1. Ta3Ru3P2 (Pm): DFT-PBEsol average Ta-site bond length (first coordination sphere) 2.860 Å
2. TaGeSi (P2), at 8 GPa: DFT-r2SCAN (remark: doubtful: the result may have an error that comes from the set-up or the analysis) average Ta-site bond length (first coordination sphere) 2.773 Å
3. monoclinic Hf1 Ta1 (#12): DFT-PBEsol average Ta-site bond length (first coordination sphere) 3.014 Å